First-principles data

Task: estimate the PW91 result for LuTaPtZn (space group P4mm) (on the lattice of ScTaPtZn).
Answer: density of states within about 0.2 eV of the Fermi energy 0.664 states/eV per atom and average vF 3.888 10⁵ m/s

Q: What does DFT (PBEsol) give for ScTaB2 (space group Pmn21) (+1.5% uniaxial strain along [010])?
A: The density of states within about 0.2 eV of the Fermi energy is 0.514 states/eV per atom, the strain energy is 2.757 meV per atom and the tension-positive uniaxial stress is 5.028 GPa.

Task: estimate the r2SCAN+rVV10 result for Fe2PtCo (space group Pmmm) (on the lattice of Fe2PtPd).
Answer: density of states within about 0.2 eV of the Fermi energy 0.851 states/eV per atom, average vF 3.324 10⁵ m/s, spin polarization ratio near the Fermi energy -70.48 % and highest spin moment of any atom 3.132 μB

Q: What does DFT (r2SCAN) give for Fe3Co5 (space group Pmm2) (+1.5% uniaxial strain along [001])?
A: The density of states within about 0.2 eV of the Fermi energy is 0.602 states/eV per atom, the spin polarization ratio near the Fermi energy is -56.58 % and the highest spin moment of any atom is 3.024 μB.

Q: What does DFT-LDA give for CoNi2Cu3Sn2 (space group Pm)?
A: The density of states within about 0.2 eV of the Fermi energy is 0.589 states/eV per atom.

Q: What does DFT (PBE) give for Pb4SiGe3 (space group Pm)?
A: The density of states within about 0.2 eV of the Fermi energy is 0.366 states/eV per atom.

Task: estimate the DFT-LDA result for VMoS3Se (space group P3m1).
Answer: density of states within about 0.2 eV of the Fermi energy 0.399 states/eV per atom, spin polarization ratio near the Fermi energy -16.87 % and highest spin moment of any atom 0.583 μB

Task: estimate the DFT (PBEsol) result for Ta2NbWMo2 (space group Cmm2) (+1% biaxial strain in the (100) plane).
Answer: density of states within about 0.2 eV of the Fermi energy 0.669 states/eV per atom, strain energy 4.285 meV per atom and avg. in-plane stress (+ = tension) 4.109 GPa

Q: What does DFT-LDA give for AgCuAl6 (space group P4/mmm)?
A: The density of states within about 0.2 eV of the Fermi energy is 0.353 states/eV per atom.

Task: estimate the DFT (r2SCAN) result for a 2D form of MoReS4.
Answer: density of states within about 0.2 eV of the Fermi energy 0.560 states/eV per atom

Q: What does DFT (PBEsol) give for SnGe (space group R-3m) (+3% biaxial strain in the (0001) plane, other dimensions held)?
A: The density of states within about 0.2 eV of the Fermi energy is 0.202 states/eV per atom, the average vF is 5.068 10⁵ m/s, the strain energy is 16.17 meV per atom and the avg. in-plane stress (+ = tension) is 2.903 GPa.

Q: What does DFT (r2SCAN) give for WReO6 (space group P4/mmm) (+1.5% biaxial strain in the (001) plane)?
A: The density of states within about 0.2 eV of the Fermi energy is 0.176 states/eV per atom.

Task: estimate the revPBE+D3(BJ) result for Rb2CdSnIBr5 (space group Pmmm).
Answer: density of states within about 0.2 eV of the Fermi energy 0.021 states/eV per atom

Q: What does DFT (r2SCAN) give for SnGeC3 (space group R3m)?
A: The density of states within about 0.2 eV of the Fermi energy is 0.047 states/eV per atom.

Task: estimate the DFT (PBEsol) result for Sc2PBr (space group P4/mmm) (at 12 GPa).
Answer: density of states within about 0.2 eV of the Fermi energy 1.062 states/eV per atom and average vF 2.995 10⁵ m/s

Task: estimate the DFT (PBE) result for Ba2SbNbO6 (space group P4/mmm) (remark: doubtful).
Answer: density of states within about 0.2 eV of the Fermi energy 0.170 states/eV per atom